Calculated properties

Q: What does DFT-PBEsol give for PbHf₂KS₆ (space group C2/c)?
A: The density of states within about 0.4 eV of the Fermi level is 0.477 states/eV per atom.